Computed values

CoPdSb₆ (C2/m, No. 12) was studied in r²SCAN+rVV10, where its ħω_p equals 2.42 eV, its Fermi-surface rms average of vF equals 3.64 ×10⁵ m/s, its resistivity–mean free path product (ρλ) equals 33.1 ×10⁻¹⁶ Ω m², its lowest Drude plasma frequency equals 2.34 eV, its ħω_p (max) equals 2.49 eV and its best-axis ρλ equals 30.9 ×10⁻¹⁶ Ω m².
Within r²SCAN shifted to the HSE06 gap, AgGeF₅ (C2/c, No. 15) is found to have a direct optical absorption onset E_onset at 1 μm⁻¹ of 4.70 eV, a calculated blueshift of the absorption onset from the bandgap of 0.58 eV, a direct optical absorption onset E_onset at 10 μm⁻¹ of 7.37 eV, an absorption coefficient at 589 nm from direct transitions of 0.00 per μm and an ideal PCE at 0.5 μm absorber thickness (direct transitions only) of 0.0 %.